First-principles data

compound, case, theory, shortest bond from adsorbate N to surface Mo [Å], longest C-C bond length within the adsorbate [Å], C-N bond length within the adsorbate [Å]
(CH₃)₃CNH₂ on the (110) surface of molybdenum precovered with 2.9 (CH₃)₃CN species per nm², cell cross-section 1.75 nm^2, rev-vdW-DF2, 2.40, 1.54, 1.50